DFT results

r²SCAN gives Al2SnO4 [Ama2] (remark: the crystal is unstable) an energy to give off O2 of 4.46 eV per molecule.